## (100)-oriented GeSi2 surface (space group C2/m), 11.7 Å film, hydrogen-capped
LDA results
computed minimum direct energy gap: 0.874 eV